With r2SCAN+U, we obtain for Li₂CrVP₄O₁₄ (P1, no. 1) an effective mass of holes at 2° to the a-axis of 5.0 m0.